Calculated properties

According to HSE06-D3(BJ)//r2SCAN+rVV10, the reaction C2H5* + H* → C2H6(g) (recombinative desorption) at two bonded surface atoms (Al-C2H5 and Sb-H) on otherwise clean (110)-oriented AlSb surface (1.61 nm² simulation cell) (remark: not checked against measurements) has a ΔE to the non-interacting products (reaction energy) of -0.03 eV, a ΔE_r to the adsorbed product state, prior to desorption of -0.38 eV and an energy required to desorb the gaseous product of 0.35 eV. According to r2SCAN on r2SCAN+rVV10 geometries, a Cl atom (bonded to Cl; accepting an H bond from N) of intact adsorbed Cl2 on aminated monoclinic HfO2(001), with 3.8 bridging NH2 and 3.8 bridging OH per nm² (coverage 0.95 per nm²) (remark: the surface is metastable, as it has a lower form; at best metastable, as a reacted form is lower; a bond of the surface opens) has a ground-state Bader charge of Cl of -0.41 e, a final-state partial charge on Cl from Bader analysis, including the charge of the core hole of 0.12 e and a ΔN_Bader of the adsorbate (core-hole state minus ground state, overestimates charge transfer) of 0.41. At the rev-vdW-DF2 level, an ordered monolayer of the phosphonic acid C11H23O3P (R-PO(OH)2 → RPO3H* + ½ H2, R = undec-10-enyl) on bare (111)-oriented iridium surface (remark: this kind of calculation missed its lab check) shows a surface coverage that minimizes the energy per molecule (out of 3.93, 4.49 and 5.24) of 3.93 molecules/nm². At the r2SCAN+rVV10 level, the band of the in-plane vibration of H bonded to three Ru (the higher in wavenumber of 2 such; one mode per cell) at the reacting site after the step MeOH → OMe* + H* (MeOH dissociates at a bond to H) on Ru(0001), with a quarter layer of O in hcp hollows (2×2) (1.0 nm² cell) (remark: not checked against measurements; the product may have lower forms) shows a surface-normal component of the infrared intensity per cell of 0.8 km/mol. At the CCSD(T)//ωB97X-D3(BJ) level, the ionizing electron–Mn(NH2)(CO)3 collision in the gas phase that yields the Mn(NH2)(CO)2 cation, a neutral CO fragment and 2 free electrons (remark: not checked against measurements; a large triples correction) shows a minimum energy thermochemically required for the reaction at 0 K of 7.85 eV. According to hybrid DFT (HSE06), a Be–Mn defect pair (Be_Ga–Mn_Ga) in wurtzite gallium(III) nitride (space group P6_3mc) (charge +1, spin 1, about Cs symmetry, nucleus: N with 1 Mn at 1.83 Å and 3 Ga at 2.02 to 2.04 Å, 1.83 Å from the atom with the most spin, mean of 2 alike) has a spin-up minus spin-down p occupation in the atom's PAW sphere of -0.059 electrons. According to ωB97M-V//r2SCAN+rVV10, the reaction ZrH2* + F* + H2(g) → ZrH3* + HF(g) at a top Zr atom (originally bonded to 6 F) on β-ZrF4 (-111) surface (in-plane supercell area: 1.80 nm2) (remark: not checked against measurements) has a reaction energy of ligand uptake of 1.90 eV. At the r2SCAN+rVV10 level, one NO molecule in low-density amorphous SiO2 (at the transition state in the bottleneck of one simulation cell, centered 3.23 Å from the nearest atom of the unperturbed glass, shortest contact N···O 3.22 Å) (remark: the glass is a bond-switching model; the search can miss sites where the gas takes an electron or reacts; the top is approximate, as no saddle converged) shows a highest harmonic eigenfrequency of the guest with the glass immobilised of 1990 cm^-1, a harmonic vibrational frequency of the guest's 2nd highest mode with the glass atoms frozen of 80 cm^-1, a 3rd highest harmonic eigenfrequency of the guest with the glass immobilised of 50 cm^-1 and a harmonic vibrational frequency of the guest's 4th highest mode with the glass atoms frozen of 40 cm^-1. According to DD-r2SCAN, As on Si's site next to Sc on Si's site in 4H-SiC (space group P63mc) (on the hexagonal site of Si and the quasi-cubic site of Si, net spin 1 μB at charge +1 and 0 μB at charge 0) has a total mass-weighted distortion ΔQ (+1/0) of 1.09 amu^½ Å and a maximum ionic displacement between the +1 and 0 charge states of 0.13 Å. According to optB88-vdW on rev-vdW-DF2 geometries, an ordered monolayer of the carboxylic acid C7H6O2 (R-COOH → RCOO* + H*, R = phenyl, H* on a surface anion) on bare tetragonal SrTiO3(001), SrO-ended (surface density 2.2 molecules per nm², 2 in each cell) (remark: not checked against measurements) has an average reaction energy per adsorbate (uncoated surface and gas as reference, negative = favourable) of -2.92 eV. According to DFT (r2SCAN), chromium-doped tetragonal Hf0.5Zr0.5O2 (space group P42/nmc) with Cr on 12.5% of its cation sites and compensating vacancies on 3.12% of its O sites (relaxed lattice parameters and positions (zero stress), one Hf14Zr14Cr4O62 SQS, no configurational averaging) (remark: not checked against measurements; the tetragonal cell is distorted, and is tetragonal only on average) has a pseudocubic lattice parameter, shortest axis of 5.053 Å. At the DFT (r2SCAN) level, a Zn atom (with a share of the trapped electrons; neighbours O at 1.94, 1.97 and 2.12 Å; nearest metal Ga at 2.47 Å; 1.73 Å from the defect) at an O vacancy holding one H (charge -1; as H on metal; the missing O was bonded to 1 In, 1 Ga and 1 Zn; nearest metals Ga at 1.5 Å, Zn at 1.7 Å, In at 2.3 Å, Zn at 3.0 Å and Zn at 3.3 Å) in low-density non-crystalline InGaZnO4 (mass density 5.24 g/cm³) (remark: not checked against measurements; a learned potential made the glass; it may ionize in a larger cell; metals trap two of the electrons, and in HSE06 such forms are almost never as stable as charge +1; without the cell's charged background, about 0.2 eV higher per unit of positive charge; with the core hole its sign may differ) shows a Zn 1s binding energy shift in the initial-state approximation, relative to the Zn mean in the pristine film of 0.24 eV and an initial-state contribution to the Zn 1s binding energy shift, referenced to the same atom with no defect present of 0.55 eV. According to r2SCAN+rVV10//rev-vdW-DF2, the reaction CH2CCH2O* → CHCCH2O* + H* on Co(0001) (remark: the same calculation in rev-vdW-DF2 missed its lab check) has a forward barrier E_a,fwd, referenced to the adsorbed reactant of 0.42 eV. At the hybrid DFT (HSE06) level, interstitial H in amorphous In-Ge oxide (In:Ge = 5:1) (155-atom sample no. 3) (remark: a learned potential made the glass; not checked against measurements; the RPA puts such levels lower in energy) shows a charge transition level ε(+1/-1) below the CBM using the lowest-energy site of each charge state (-1 state restricted to the hydride) of -1.12 eV and an E_C − ε(+1/-1) with each charge state at its lowest-energy site of -0.71 eV. At the LAK on r2SCAN geometries level, a Ga atom (bonded to 4 O; 3.39 Å from the defect) (the higher in coupling of 2 such) at interstitial H (charge -1; as a hydroxyl; nearest metals Ga at 2.4 Å, Ga at 2.6 Å, Ga at 3.0 Å, Ga at 3.4 Å and Ga at 3.4 Å) in amorphous Ga2O3 (remark: such values missed their lab check; a learned potential made the glass; metals trap two of the electrons; includes a lasting rearrangement of the glass) shows a C_Q(⁷¹Ga) of -15.1 MHz. At the optB88-vdW//rev-vdW-DF2 level, the reaction cyclo[CH(SiI2)CHCHCHCH]* → (Cp)* + SiI2* on Ni/Si-terminated NiSi(010) (axes b < a < c) (remark: not checked against measurements; a bond is so stretched that an adsorbate may be little more than its pieces) shows a reaction energy at infinite separation of the adsorbed species of -0.22 eV.